According to DFT (PBE), WSeTe [Amm2] (remark: doubtful: it includes the strain energy of another functional's geometry) has an energy relative to the Pnnm order of 18.31 meV/atom.